Simulation summary

Formula, Symmetry, Case, Method, Remark, Result
substitutional fluorine impurity (F_O) in amorphous In2O3, -, "former O site (4 × In, originally 2.13, 2.14, 2.31, 2.34 Å), E_F at CB edge, vs. 1/2 F2 and 1/2 O2", HISS, "a learned potential made the glass; not checked against measurements; one site in one model; the ion has left its site, so it's more like an interstitial near a neutral vacancy", E_f (q = -1) -0.36 eV
bond cleavage in adsorbed MoO2Cl2 yielding MoOCl2* + O* on the Mo/Si termination of tetragonal MoSi2(110), -, -, harmonic transition-state theory on optB88-vdW//rev-vdW-DF2, the same calculation in rev-vdW-DF2 missed its lab check on barriers; it probably has a faster way to split, "log₁₀ of the forward rate constant k_f (s⁻¹) at 200 °C 8.9; log₁₀ of the forward rate constant k_f (s⁻¹) at 300 °C 9.6; log₁₀ of the forward rate constant k_f (s⁻¹) at 400 °C 10.1; log10 of the reverse rate constant in s⁻¹ at 300 °C, per site at unit coverages 6.8; log10 of the reactive uptake coefficient per gas-surface collision at T = 300 °C 0.0"
InGaZnO4 in the amorphous phase, -, "Zn atom (bonded to 4 O; 3.92 Å from the defect) at an O vacancy (charge 0; the missing O was bonded to 2 In and 1 Zn; nearest metals In at 1.8 Å, In at 1.8 Å, Zn at 2.9 Å, Zn at 3.4 Å and Ga at 3.6 Å)", DFT-r2SCAN, such values missed their lab check; a learned potential made the glass, ⁶⁷Zn C_Q 27.6 MHz; η (EFG) 0.45
gaseous CH2=C=CH2, -, name: allene, binary-encounter-Bethe (BEB) theory on Hartree-Fock orbitals with an ωB97M-V threshold, not checked against measurements, electron collisional ionisation rate coefficient in a Maxwellian plasma with kT_e = 2 eV 2.4e-16 m³/s; electron collisional ionisation rate coefficient in a Maxwellian plasma with kT_e = 3 eV 1.8e-15 m³/s; electron collisional ionisation rate coefficient in a Maxwellian plasma with kT_e = 5 eV 1e-14 m³/s; electron collisional ionisation rate coefficient in a Maxwellian plasma with kT_e = 10 eV 5.1e-14 m³/s
gaseous SiMe3⁻, -, "singlet, anion of: trimethylsilyl radical", ωB97X-D3(BJ), -, Si–C interatomic distance (central atom to ligand) 1.948 Å; angle between two Si–C bonds 97 degrees
oxygen vacancy defect in an amorphous Ta2O5 capacitor with top and bottom TiN(001) electrodes and 5.2 more oxygen atoms per nm², -, "site in the amorphous Ta2O5 film with 3 Ta bonds, 8.4 Å from the electrode's outermost plane at interface 2, 8.6×10¹³ cm⁻²", DFT-HSE06, one site in one model; includes a wider rearrangement of the stack; a lone defect's would differ; not checked against measurements, "defect formation energy at the electrode Fermi level, referenced to O2 molecules 2.63 eV; E(O in the electrode on an inner N site, that N displaced towards or into the interface) − E(O at this site) 2.86 eV; E_scav(O), this site → pre-existing V_N in the electrode (negative = exothermic) -1.64 eV; E(O moved to nearer interface) − E(O at this site) -0.11 eV"
Al-doped rutile TiO2 with 2 Al replacing Ti and 1 O vacancy per 16 formula units, -, "lowest-energy configuration found, (110) film epitaxially strained to MoO2, space group P1, axes of the ideal rutile cell with a ≤ b", DFT-PBEsol, "not checked against measurements; the rutile cell can't hold a distortion that may lower it; functionals disagree on whether it's polar; for one orientation of the dopants; the cell is polar, so this may be a frozen ferroelectric's response; undoped rutile TiO2 comes out much too soft; includes local shifts around the defects", ionic polarisation using formal charges 8.0 μC/cm²
β-Si3N4(0001) covered with NH2 (6.0 nm⁻²) and NH (6.0 nm⁻²), -, "gain peak (mostly the scissor of NH2 bonded to Si) in the infrared difference spectrum (after less before, reacting groups only, field normal to the surface, 20 cm-1 line width) of the step N-H* + MoCl5 → N-MoCl4* + HCl, 1.5 nm² per periodic cell", r²SCAN+rVV10, not checked against measurements; the product may have lower forms, "integrated absorption intensity A gained per cell, as for one IR line of equal height 94 km/mol"
gas-phase reaction Zr(NMe2)2 → Zr(NMe2) + NMe2, -, -, r²SCAN-D4//PBE0-D3(BJ), not checked against measurements; a ground state's spin is unsure, bond dissociation enthalpy (BDE) at 298 K 372.9 kJ/mol
S at the (114)[1-10] Σ9 STGB of fcc Cu, -, "replacing Cu, 0.92 solute atoms per nm²", PBEsol + Landauer transport, the same calculation in r2SCAN missed its lab check on pure metals' clean boundaries; a lower structure may exist; may not be converged, ΔRA relative to the clean boundary 0.111 fΩ m²; area-normalized resistance 0.228 fΩ m²; average probability of electron reflection 20.6 %; ballistic Landauer conductance per unit area 0.9017 ×10¹⁵ S/m²
Si2H6* → SiH3SiH2* + H* on Si-terminated C54-TiSi2(111) with 8.8 Br/nm² preadsorbed, -, slab cell with a surface area of 1.36 nm², harmonic transition-state theory on rev-vdW-DF2, "this method missed its lab check on clean surfaces' barriers; the surface itself rearranges; the layer rearranges into a higher form than its reference, and a lower one may exist; an adsorbed state may be short-lived; the layer has a lower arrangement that the search missed; the search may have missed a lower arrangement of the layer; may include a further rebuilding of the surface; the layer is metastable", "log10 of the reverse rate constant in s⁻¹ at 300 °C, per site at unit coverages 3.4"
clean (0001) facet of Co, -, "reaction C4H9S* + H2O → BuSH + OH* at a full inhibitor layer of butanethiol (bound by BuSH → C4H9S* + ½ H2; 6.1 per nm²), 1.47 nm² supercell, gas pressure 10 Pa", transition-state theory on optB88-vdW//r²SCAN+rVV10, r2SCAN+rVV10 missed its lab check on layers' densities and losses, Arrhenius-form activation energy for release of the gaseous product from the surface at 250 °C 0.95 eV; log10 k_des (k_des in s⁻¹) for the gaseous product at 250 °C 9.5
decomposition CCN* → C2* + N* over Al-terminated γ-TiAl(110), -, -, RPBE//rev-vdW-DF2, -, activation energy from the adsorbed reactant 0.57 eV
hexagonal Lu5Ge3 (lutetium germanide), "P6_3/mcm, hexagonal", r2SCAN-relaxed structure, r²SCAN + Boltzmann transport with a constant mean free path, this method missed its lab check, "ordinary R_H (B ∥ a, B → 0, 295 K) -7.00 ×10⁻¹⁰ m³/C; 295 K low-field ordinary Hall coefficient (B along c, electrons negative, holes positive) -22.2 ×10⁻¹⁰ m³/C; direction-averaged ordinary low-field Hall coefficient R_H at 295 K (negative for electrons) -12.1 ×10⁻¹⁰ m³/C"
gas-phase oxidative addition Rh(Me-amd)(CO)2 + H2 → RhH2(Me-amd)(CO)2, -, "Me-amd: N,N'-dimethylacetamidinate", transition-state theory with Eckart tunneling on PW6B95-D3(BJ)//ωB97X-D3(BJ), the same calculation in ωB97M-V missed its lab check on rates; may be far slower at low pressure, log₁₀ of the rate coefficient in cm³ molecule⁻¹ s⁻¹ at 100 °C in the high-pressure limit -24.6; log₁₀ of the rate coefficient in cm³ molecule⁻¹ s⁻¹ at 200 °C in the high-pressure limit -21.9; log₁₀ of the rate coefficient in cm³ molecule⁻¹ s⁻¹ at 300 °C in the high-pressure limit -20.2; log₁₀ of the rate coefficient in cm³ molecule⁻¹ s⁻¹ at 400 °C in the high-pressure limit -18.9
cubic boron monoarsenide, -, "aluminum in an interstitial position (Al_i), +1 charge state, 1 × 10²⁰ defects per cm³, excluding phonon scattering by free carriers", PBEsol (partly with r²SCAN force constants) + T-matrix and Boltzmann transport, "the same calculation in r2SCAN missed its lab check on dopants that give free carriers; rough, as its electronic state depends on the k-points; the force constants are rough", "lattice thermal conductivity suppression (1 − κ_L/κ_L,0) at 300 K 90 %; 300 K thermal resistivity rise due to defects 7.1 m K/kW"